Simulation summary

## interstitial O near the interface of amorphous Al2O3 on amorphous InGa3Zn2O8, 2.9 Å into the amorphous Al2O3 from interface 2, bonded to 2 O at charge +2, bonded to 3 Al at charge -2
hybrid DFT (HSE06) results
remark: one site in one model; a metastable level; the glass itself may hold the carrier; this method missed its lab check; includes rebonding
vertical transition level relative to the a-InGa3Zn2O8 valence band maximum, q = -1 → -2: 3.73 eV
Franck-Condon relaxation energy in charge state -2 after the vertical transition from -1: 1.54 eV
vertical transition level relative to the a-InGa3Zn2O8 valence band maximum, q = -2 → -1: 0.71 eV
Franck-Condon relaxation energy in charge state -1 after the vertical transition from -2: 1.48 eV
offset ΔQ of the potential energy minima in the configuration coordinate diagram, -1/-2: 5.2 amu^½ Å

## an O vacancy near the interface of amorphous HfO2 on amorphous InGa3Zn2O8, 2.0 Å into the amorphous HfO2 from interface 2, at a site bonded to 3 Hf
hybrid DFT (HSE06) results
remark: one site in one model; one charge is only metastable; a charge may be bound only by the small cell; this method missed its lab check
vertical transition level relative to the a-InGa3Zn2O8 valence band maximum, q = 0 → +1: 2.96 eV
Franck-Condon relaxation energy in charge state +1 after the vertical transition from 0: 0.88 eV
offset ΔQ of the potential energy minima in the configuration coordinate diagram, +1/0: 6.2 amu^½ Å